Simulation summary

LaPd<sub>2</sub>Si<sub>2</sub> (lanthanum palladium silicide) [I4/mmm], using the LaMn<sub>2</sub>Si<sub>2</sub> cell parameters / WC / near-Fermi-level density of states (DOS, window half-width ≈ 0.2 eV) 0.712 states/eV per atom
cubic scandium mononitride / LDA / near-Fermi-level density of states (DOS, window half-width ≈ 0.2 eV) 0.034 states/eV per atom
chromium(III) telluride [R-3] / r²SCAN (remark: doubtful) / near-Fermi-level density of states (DOS, window half-width ≈ 0.2 eV) 0.193 states/eV per atom / spin polarization near E<sub>F</sub> 57.02 %
TiSeS [P-3m1], -0.8% [11-20] uniaxial strain / LDA / near-Fermi-level density of states (DOS, window half-width ≈ 0.2 eV) 0.272 states/eV per atom
Fe<sub>6</sub>GaSn intermetallic [P-6m2], at p = 7.5 GPa / GGA-PBEsol / near-Fermi-level density of states (DOS, window half-width ≈ 0.2 eV) 0.565 states/eV per atom / spin polarization near E<sub>F</sub> -29.65 % / max. atomic spin moment m<sub>s</sub> 2.185 Bohr magnetons
VReIrPt intermetallic [Pmm2] / LAK / near-Fermi-level density of states (DOS, window half-width ≈ 0.2 eV) 0.518 states/eV per atom / Fermi-surface average of v<sub>F</sub> 4.696 10⁵ m/s
AgNbP2 [R-3m] / PW91 / near-Fermi-level density of states (DOS, window half-width ≈ 0.2 eV) 0.369 states/eV per atom / Fermi-surface average of v<sub>F</sub> 3.528 10⁵ m/s
ordered W<sub>0.5</sub>Mo<sub>0.5</sub>N [P-3m1], +1.5% [1-100] uniaxial strain / GGA-PBE / near-Fermi-level density of states (DOS, window half-width ≈ 0.2 eV) 0.435 states/eV per atom / Fermi-surface average of v<sub>F</sub> 7.333 10⁵ m/s